Calculated properties

[DFT (r2SCAN)] ScIrIn5 (space group P4/mmm): 5p orbital population per In atom (occupied states) = 2.1, DOS-weighted average of E − EF over occupied In 5p states = -3.71 eV
[DFT (r2SCAN)] Ce3Am2O10 (space group C2/m): 5d orbital population per Ce atom (occupied states) = 1.3, occupied Ce 5d band center relative to the valence band maximum = -3.51 eV, 4f orbital population per Ce atom (occupied states) = 0.9, occupied Ce 4f band center relative to the valence band maximum = -1.90 eV, 6d orbital population per Am atom (occupied states) = 1.3, occupied Am 6d band center relative to the valence band maximum = -3.55 eV
[DFT (r2SCAN)] La4YSc3Se8 (space group R-3m): 4p orbital population per Se atom (occupied states) = 4.6, DOS-weighted average of E − EF over occupied Se 4p states = -4.79 eV
[r²SCAN+rVV10] AgZn2Te3 (space group Cc): 4d orbital population per Ag atom (occupied states) = 9.8, DOS-weighted average of E − EF over occupied Ag 4d states = -3.98 eV, 3d orbital population per Zn atom (occupied states) = 10, DOS-weighted average of E − EF over occupied Zn 3d states = -6.81 eV, 5s orbital population per Te atom (occupied states) = 1.9, DOS-weighted average of E − EF over occupied Te 5s states = -11.05 eV
[r²SCAN+rVV10] K2MnGeTe4 (space group I-42m): 4p orbital population per Ge atom (occupied states) = 2.5, 5s orbital population per Te atom (occupied states) = 1.8, occupied Te 5s band center relative to the valence band maximum = -10.35 eV, 5p orbital population per Te atom (occupied states) = 4.7, occupied Te 5p band center relative to the valence band maximum = -1.78 eV
[DFT (r2SCAN)] FrPa2F11 (space group Ibam): 6d orbital population per Pa atom (occupied states) = 1.2, occupied Pa 6d band center relative to the valence band maximum = -2.46 eV, 5f orbital population per Pa atom (occupied states) = 1.3, occupied Pa 5f band center relative to the valence band maximum = -1.44 eV, 2p orbital population per F atom (occupied states) = 5.4, occupied F 2p band center relative to the valence band maximum = -1.44 eV
[DFT (r2SCAN)] Rb3Ac(BO3)2 (space group P-3m1): 4p orbital population per Rb atom (occupied states) = 5.9, occupied Rb 4p band center relative to the valence band maximum = -10.11 eV, 6d orbital population per Ac atom (occupied states) = 1.2, occupied Ac 6d band center relative to the valence band maximum = -3.15 eV, 5f orbital population per Ac atom (occupied states) = 0.5, occupied Ac 5f band center relative to the valence band maximum = -2.38 eV
[DFT (r2SCAN)] LaTiNbGe2 (space group I-4m2): 4d orbital population per Nb atom (occupied states) = 4.4, DOS-weighted average of E − EF over occupied Nb 4d states = -1.61 eV, 4s orbital population per Ge atom (occupied states) = 1.3, DOS-weighted average of E − EF over occupied Ge 4s states = -8.63 eV, 4p orbital population per Ge atom (occupied states) = 3.0, DOS-weighted average of E − EF over occupied Ge 4p states = -2.52 eV
[r²SCAN+U] Pb2VF8 (space group C2/m): 6s orbital population per Pb atom (occupied states) = 1.9, occupied Pb 6s band center relative to the valence band maximum = -4.97 eV, 6p orbital population per Pb atom (occupied states) = 0.6, occupied Pb 6p band center relative to the valence band maximum = -4.14 eV, 3d orbital population per V atom (occupied states) = 2.7, occupied V 3d band center relative to the valence band maximum = -3.98 eV
[r²SCAN+rVV10] SrZnAsI (space group R-3m): 3d orbital population per Zn atom (occupied states) = 10, occupied Zn 3d band center relative to the valence band maximum = -6.94 eV, 4s orbital population per As atom (occupied states) = 1.8, occupied As 4s band center relative to the valence band maximum = -10.49 eV, 4p orbital population per As atom (occupied states) = 4.8, occupied As 4p band center relative to the valence band maximum = -2.21 eV
[DFT (r2SCAN)] CsSb(AsO4)2 (space group P-3): 4s orbital population per As atom (occupied states) = 0.5, occupied As 4s band center relative to the valence band maximum = -8.45 eV, 4p orbital population per As atom (occupied states) = 1.2, occupied As 4p band center relative to the valence band maximum = -4.53 eV, 2p orbital population per O atom (occupied states) = 5.0, occupied O 2p band center relative to the valence band maximum = -2.26 eV
[r²SCAN+rVV10] La2SiAs (space group Cmcm): 5d orbital population per La atom (occupied states) = 2.1, 4f orbital population per La atom (occupied states) = 0.1, DOS-weighted average of E − EF over occupied La 4f states = -1.92 eV, 3p orbital population per Si atom (occupied states) = 2.8, DOS-weighted average of E − EF over occupied Si 3p states = -2.51 eV, 4s orbital population per As atom (occupied states) = 1.5
[r²SCAN+rVV10] K3Sb (space group P6_3/mmc): 3p orbital population per K atom (occupied states) = 6.0, occupied K 3p band center relative to the valence band maximum = -14.71 eV, 5s orbital population per Sb atom (occupied states) = 1.8, occupied Sb 5s band center relative to the valence band maximum = -7.21 eV, 5p orbital population per Sb atom (occupied states) = 4.8, occupied Sb 5p band center relative to the valence band maximum = -0.31 eV
[DFT (r2SCAN)] BaPt2Ga4 (space group Immm): 4p orbital population per Ga atom (occupied states) = 2.2, DOS-weighted average of E − EF over occupied Ga 4p states = -3.38 eV
[DFT (r2SCAN)] LaRhSbO (space group P4/nmm): 5d orbital population per La atom (occupied states) = 1.4, DOS-weighted average of E − EF over occupied La 5d states = -4.59 eV, 4f orbital population per La atom (occupied states) = 0.2, DOS-weighted average of E − EF over occupied La 4f states = -3.63 eV, 4d orbital population per Rh atom (occupied states) = 8.4, DOS-weighted average of E − EF over occupied Rh 4d states = -3.07 eV
[DFT (r2SCAN)] CaLaRh2 (space group P4/mmm): 5d orbital population per La atom (occupied states) = 2.3, DOS-weighted average of E − EF over occupied La 5d states = -2.28 eV, 4f orbital population per La atom (occupied states) = 0.2, DOS-weighted average of E − EF over occupied La 4f states = -1.65 eV, 4d orbital population per Rh atom (occupied states) = 8.6, DOS-weighted average of E − EF over occupied Rh 4d states = -1.87 eV
[DFT (r2SCAN)] La2AuAl6Ge4 (space group R-3m): 5d orbital population per La atom (occupied states) = 2.1, DOS-weighted average of E − EF over occupied La 5d states = -2.85 eV, 4f orbital population per La atom (occupied states) = 0.2, DOS-weighted average of E − EF over occupied La 4f states = -2.00 eV, 5d orbital population per Au atom (occupied states) = 9.5, DOS-weighted average of E − EF over occupied Au 5d states = -6.82 eV
[DFT (r2SCAN)] ScCo3Ge2 (space group C2/m): 3d orbital population per Sc atom (occupied states) = 1.9, DOS-weighted average of E − EF over occupied Sc 3d states = -2.22 eV, 3d orbital population per Co atom (occupied states) = 7.9, DOS-weighted average of E − EF over occupied Co 3d states = -2.27 eV, 4s orbital population per Ge atom (occupied states) = 1.4, DOS-weighted average of E − EF over occupied Ge 4s states = -9.50 eV
[r²SCAN+rVV10] Tl3CeSb2Se6 (space group C2/m): 6s orbital population per Tl atom (occupied states) = 1.9, occupied Tl 6s band center relative to the valence band maximum = -5.34 eV, 6p orbital population per Tl atom (occupied states) = 1.0, 5d orbital population per Ce atom (occupied states) = 1.8, 4f orbital population per Ce atom (occupied states) = 1.2, occupied Ce 4f band center relative to the valence band maximum = -0.21 eV
[DFT (r2SCAN)] RbGaCr2O8 (space group C2/m): 4p orbital population per Rb atom (occupied states) = 6.0, occupied Rb 4p band center relative to the valence band maximum = -7.96 eV, 4s orbital population per Ga atom (occupied states) = 0.4, occupied Ga 4s band center relative to the valence band maximum = -6.29 eV, 4p orbital population per Ga atom (occupied states) = 0.7, occupied Ga 4p band center relative to the valence band maximum = -4.34 eV
[r²SCAN+rVV10] K2Nd2PaSe6 (space group C2/m): 3p orbital population per K atom (occupied states) = 6.0, occupied K 3p band center relative to the valence band maximum = -14.59 eV, 5d orbital population per Nd atom (occupied states) = 1.8, 6d orbital population per Pa atom (occupied states) = 2.4, 5f orbital population per Pa atom (occupied states) = 1.8, occupied Pa 5f band center relative to the valence band maximum = -1.05 eV
[DFT (r2SCAN)] Sc2Zr3Zn3 (space group Immm): 3d orbital population per Sc atom (occupied states) = 2.0, DOS-weighted average of E − EF over occupied Sc 3d states = -0.98 eV, 4d orbital population per Zr atom (occupied states) = 3.4, DOS-weighted average of E − EF over occupied Zr 4d states = -1.40 eV, 3d orbital population per Zn atom (occupied states) = 9.9, DOS-weighted average of E − EF over occupied Zn 3d states = -7.13 eV
[DFT (r2SCAN)] Ta8Al7 (space group P4_2/mnm): 5d orbital population per Ta atom (occupied states) = 4.1, DOS-weighted average of E − EF over occupied Ta 5d states = -2.08 eV, 3p orbital population per Al atom (occupied states) = 2.3, DOS-weighted average of E − EF over occupied Al 3p states = -3.39 eV
[DFT (r2SCAN)] ScRhIn (space group Pnma): 5p orbital population per In atom (occupied states) = 2.3, DOS-weighted average of E − EF over occupied In 5p states = -3.03 eV